First-principles data

Crystal; Space group; Case; Theory; Remark; Result
MgAlInSe4; Imma; -; r2SCAN; -; average distance between In and its 6 nearest neighbours 2.732 Å
Cs2PdBr4; I4/mmm; -; HSE06; -; average volume per atom 44.4 Å³ per atom
KAgAsCl6; C2; -; LDA; -; E_f -1.04 eV atom⁻¹
Au2AgSn2; P3m1; -; BLYP; doubtful: it relaxed to a cell whose proportions differ from the given one's by over 8%; average volume per atom 25.6 Å³ per atom
SrIr2Si2; I4/mmm; -; PET-OMAD-S (machine-learned potential); -; E_f -0.89 eV atom⁻¹
RuPt2Zn; P4/mmm; -; PBEsol; -; "⟨ρλ⟩ (orientational average) 7.376 10⁻¹⁶ Ω m²; (ρλ)_ab 7.811 10⁻¹⁶ Ω m²; bulk resistivity × MFP, c direction 6.638 10⁻¹⁶ Ω m²; Poisson's ratio (Voigt–Reuss–Hill average) 0.348"
Ti3N; P6_322; -; TM; -; E_f -1.03 eV atom⁻¹
A15 Mo3Sn; -; biaxially strained by -3% in the (001) plane, cell otherwise fixed; CHGNet 0.3.0 (machine-learned potential); -; wavenumber of the lowest-lying optical phonon at the Brillouin zone centre (negative if imaginary) 93.02 cm-1